When a Σ19(331) grain boundary in Rh with B in hole 1 and Si for its tight atom is calculated with LDA (CP2K, on a learned potential's structure), the specific resistance is 0.866 fΩ m².
When the Cu Σ27(115) GB with O segregated to the large-volume substitutional site in the 3× supercell is calculated with PET-MAD (a learned potential), the segregation energy per defect is 0.0400 eV and the excess volume is 0.547 Å.